First-principles data

Q: What does r2SCAN give for Fe7Pt6 (space group R-3m, no. 166)?
A: The energy cost of the most favourable interchange of two atoms of different species is 0.07 eV.

Task: estimate the r2SCAN+rVV10 result for BaCu2S2 (space group Pnma).
Answer: energy cost of the most favourable interchange of two atoms of different species 3.58 eV

Q: What does r2SCAN+rVV10 give for Cs2P2Sn (space group Ibam, no. 72) (remark: another defect is cheaper)?
A: The energy cost of the most favourable interchange of two atoms of different species is 4.09 eV.

Q: What does r2SCAN give for CaAl2Si2-type BaCd2As2 (space group P-3m1)?
A: The energy cost of the most favourable interchange of two atoms of different species is 3.10 eV.

Task: estimate the r2SCAN result for Ni8Pt (space group I4/mmm, no. 139).
Answer: energy cost of the most favourable interchange of two atoms of different species -0.01 eV

Task: estimate the r2SCAN result for AlCuS4Sn (space group P4122, no. 91) (elements: metals).
Answer: energy cost of the most favourable interchange of two atoms of different species 0.16 eV

Task: estimate the r2SCAN+rVV10 result for BiS3Sc (space group Pnma, no. 62) (elements: metals).
Answer: energy cost of the most favourable interchange of two atoms of different species 1.09 eV

Task: estimate the r2SCAN+rVV10 result for AsCaCo2N (space group Cmcm, no. 63).
Answer: energy cost of the most favourable interchange of two atoms of different species 3.29 eV

Q: What does r2SCAN give for GePdTb (space group Pnma, no. 62)?
A: The energy cost of the most favourable interchange of two atoms of different species is 1.13 eV.

Task: estimate the r2SCAN result for Fe2Co13 (space group P-1).
Answer: energy cost of the most favourable interchange of two atoms of different species -0.07 eV

Task: estimate the r2SCAN result for Al6Fe5Rh (space group P2/m, no. 10).
Answer: energy cost of the most favourable interchange of two atoms of different species 0.08 eV

Q: What does r2SCAN give for IrSiV6 (space group Pm-3, no. 200)?
A: The energy cost of the most favourable interchange of two atoms of different species is -0.50 eV.

Q: What does r2SCAN give for Al8NSb7 (space group F-43m, no. 216)?
A: The energy cost of the most favourable interchange of two atoms of different species is 1.18 eV.

Task: estimate the HSE06 result for Cu2GeMgSe4 (space group Pmn21, no. 31).
Answer: energy cost of the most favourable interchange of two atoms of different species 0.24 eV

Task: estimate the r2SCAN result for wurtzite-stannite Cu2GeHgS4 (space group Pmn21, no. 31).
Answer: energy cost of the most favourable interchange of two atoms of different species 0.35 eV

Q: What does r2SCAN give for BaGaN (space group C2/m, no. 12)?
A: The energy cost of the most favourable interchange of two atoms of different species is 4.09 eV.